First-principles data

* Ag$_{2}$Tl$_{2}$AsCl in Pmn2$_{1}$, -1% uniaxial strain parallel to [001]: RPBE density of states within about 0.4 eV of the Fermi level 0.125 states/eV per atom
* ScPb$_{2}$BiO$_{6}$ in Amm2: hybrid DFT (HSE06) theoretical smallest direct gap 0.641 eV
* TaVO$_{5}$ in P2/m, external pressure of 10 GPa: GLLB-SC theoretical smallest direct gap 2.833 eV
* MgCdZn$_{2}$O$_{4}$ in P3m1, external pressure of 16 GPa: DFT-LDA volume 11 Å³/atom
* GaAl$_{2}$P$_{3}$ in P3m1, constrained to the GaAl$_{2}$As$_{3}$ lattice: HSE06@PBE theoretical smallest direct gap 2.008 eV
* Ag$_{3}$Cd in P6$_{3}$/mmc, +0.75% uniaxial strain parallel to [0001]: DFT (PBE) volume 18 Å³/atom
* HfNbN2 in C2/m: DFT (PBEsol) density of states within about 0.4 eV of the Fermi level 0.333 states/eV per atom, energy relative to the C2/m order 19.42 meV/atom
* MgBi$_{2}$O$_{5}$ in Cmcm, external pressure of 6 GPa: PW91 density of states within about 0.4 eV of the Fermi level 0.282 states/eV per atom